Calculated properties

DFT-PBEsol run on TcSi (P2₁3), neutral missing Si atom, 32-atom cell, Tc-rich finished: ΔEf = 2.39 eV